Calculated properties

compound	space group	theory	bulk modulus K at the HSE06 level [GPa]	elastic shear modulus μ at the HSE06 level [GPa]	HSE06 Young's modulus [GPa]
NaBC	P6_3/mmc, no. 194	HSE06 hybrid DFT	145	118	277
Li2AlBO4	I-4, no. 82	HSE06 hybrid DFT	128	79	197
Ac3AlS6	Cmc21	HSE06 hybrid DFT	57	22	59
ScGeO	P4/nmm	HSE06 hybrid DFT	94	28	77
wolframite-type ScTaO4	-	HSE06 hybrid DFT	193	82	217
LiLaO2 (lithium lanthanum oxide)	P2_1/c, no. 14	HSE06 hybrid DFT	107	53	136
Hg2CdTe2Se	Imm2, no. 44	HSE06 hybrid DFT	43	16	42
kesterite Ag2ZnSiSe4	-	HSE06 hybrid DFT	54	18	49
weberite-type Dy3TaO7	C222_1, no. 20	HSE06 hybrid DFT	153	90	226